GGA-PBEsol gives the (0001) surface of SrHg3 in P63/mmc (10.2 Å film) an E_vac − E_F of 3.69 eV.

r²SCAN+rVV10 predicts that a Ta dopant on a Nb site (site 1 of 5) in TiNb10 in C2/m, no. 12 (sublattice concentration 1/30) has an energy of substitution of 0.02 eV.

r²SCAN predicts that a neutral vacant Al site (14-fold site) in Rh2NiAl3 in P4/mmm, no. 123 (24-atom supercell, referenced to the pure elements) has a formation enthalpy of 2.57 eV.

rVV10 predicts that a S dopant on a Te site (site 5 of 7) in ordered Hf0.25Zr0.75Se0.25Te1.75 in Pm, no. 6 (sublattice concentration 1/14) has a DOS within ~0.4 eV of E_F of 0.284 states/eV per atom.

GGA-PBEsol predicts that BaPb2PdO4 in I4/mmm, no. 139 has an average volume per atom of 16.5 Å^3/atom.

LDA gives a (110) slab of Pd8AuSn2 in C2/m, no. 12 (7.8 Å slab) an E_vac − E_F of 4.81 eV.

r²SCAN gives Ru2Pt2NiAl5 in P4/mmm a DOS within ~0.4 eV of E_F of 0.368 states/eV per atom.

HSE predicts that a (010) slab of ordered Mg0.4Cd0.4Hg0.2S in Cm, no. 8 (4.1 Å slab) has a conduction band minimum below the vacuum level of 3.42 eV.

r²SCAN+rVV10 gives a Ti dopant on a Lu site in LuO2 in C2/m, no. 12 (sublattice concentration 1/8) an energy of substitution of 2.41 eV.

HISS+SOC predicts that Ba3PtPd4Au4 in P2, no. 3 has a DOS within ~0.4 eV of E_F of 0.237 states/eV per atom.

r²SCAN gives a (110) slab of AuCu2Zn in Pmm2, no. 25 (6.5 Å slab) an E_vac − E_F of 4.78 eV.

HSE predicts that a neutral C interstitial in K2FeC4O4 in Fddd (44-atom cell, from the pure elements) (remark: doubtful: it includes the strain energy of another functional's geometry) has a formation enthalpy of 2.62 eV.